{"formula": "Cs2NbO4Rb", "sg": "I-42m", "xc": "GGA-PBEsol", "theoretical energy band gap [eV]": 3.1}
{"formula": "NaH3N3C3O3Cl", "sg": "R3m", "case": "-2.25% biaxial strain in the (0001) plane", "xc": "r²SCAN+D4", "low-frequency dielectric constant": 4}
{"formula": "Ir2NiZr", "sg": "P4/mmm", "xc": "r²SCAN", "remark": "without LO-TO splitting", "top zone-centre optical mode [1/cm]": 226}
{"formula": "P2Ru2Sc", "sg": "I4/mmm", "xc": "HSE", "lowest zone-centre optic mode frequency (negative when imaginary) [1/cm]": 83.95}